Calculated properties

* Cl diffusion along the Σ13 (431)[-111] symmetric tilt grain boundary in fcc Cu: PBEsol (remark: the same calculation in r2SCAN missed its lab check; may depend on the cell's width) chlorine interstitial or interstitialcy migration barrier in the [-111] direction 1.48 eV